Computed values

Formula	Case	Method	Remark	net growth per cycle (GPC) of Ir at 200 °C [atoms/nm²]
Ir deposition on an Ir(111) substrate by thermal ALD with sequential exposures to Ir(CH2CHCH2)3 and then HCOOH	doses: 10 Pa for 2 s then 100 Pa for 10 s, with 5 s purges	a mean-field microkinetic model on r²SCAN+rVV10//rev-vdW-DF2 (worse than guessing on published processes)	this model missed its lab check; the precursor already loosens a ligand as it lands; the model has no sink for the precursor's carbon, so any that stays limits growth; no growth of Ir, with solid C favoured; that may be false, as this functional puts deposition too far uphill	0.091